According to DFT (LDA), In4Al2B2Sb5As3 (space group Imm2) (remark: doubtful: it includes the strain energy of another functional's geometry) has an E_mix (ref. In2AlBAs4 and In2AlBSb4, both Amm2) of 57.09 meV/atom.